First-principles data

## Ge7SiC8 [P3m1]
WC results
electronic density of states near the Fermi level (within about 0.4 eV): 0.171 states/eV per atom